Computed values

## Cd3MgS3Te in #8, Sb on the Te site (Sb_Te) (next to 3 Cd and 1 Mg), 1 in 4
r2SCAN meta-GGA results
calculated gap between filled and empty levels: 0.000 eV